Simulation summary

| Formula | Symmetry | Case | Functional | Remark | Result |
|---|---|---|---|---|---|
| Y2Co12P7 | P-6 | - | r2SCAN + SOC | - | magnetocrystalline anisotropy constant -0.055 MJ/m³; magnetocrystalline anisotropy (MCA) -0.0094 meV per magnetic atom |
| Li2AgSn2 | I41/amd | electron transport | r2SCAN + SOC | The undoped crystal's own electrons and holes change the coefficient by 10 μV/K or more up to 10²¹ per cm³ at 300 K, up to 10²¹ at 600 K and up to 10²¹ at 900 K, and the second set's often at heavier doping and lower temperature too. Those values, of which some even have their sign reversed, hang on the overlap, and on giving electrons and holes the same relaxation time. r2SCAN can close a real gap | absolute Seebeck coefficient S(T = 300 K) at doping level N = 1e+18 cm⁻³ 6 μV/K; absolute Seebeck coefficient S(T = 300 K) at doping level N = 1e+19 cm⁻³ 6 μV/K |
| Ce2CdO2Se2 | P42/nmc | - | DFT (r2SCAN) | - | centroid of the occupied Ce 4f PDOS (E_VBM = 0) -0.60 eV |
| Cs2KRhOF5 | I4mm | - | DFT (r2SCAN) | - | effective density of states in the valence band at room temperature 3.9e+20 cm⁻³; splitting between the top valence band and the next same-spin band 0.00 eV; energy spacing ΔE between the α- and β-spin valence-band tops 0.33 eV |